DFT results

Within PET-MAD-S 1.6 (machine-learned potential), AgCuIn2Te2S2 (Fmm2, no. 42) is found to have a bulk modulus K of 52 GPa.

Nickel on the indium site in 3R-copper indium oxide (substitution level 1/7) was studied in r²SCAN, where its calculated largest energy gap near the Fermi level equals 0.827 eV and its calculated HOMO-LUMO gap equals 0.000 eV.